Task: estimate the r2SCAN meta-GGA result for Sn at the Sb position in LiMnSb in P4/nmm (substitution level 1/8).
Answer: substitution energy 1.49 eV

Q: What does GGA-PBEsol give for the (101) surface plane of Sc4HfPd5 in P4/mmm (12.8 Å thick layer)?
A: The density of states within about 0.2 eV of the Fermi level is 0.781 states/eV per atom.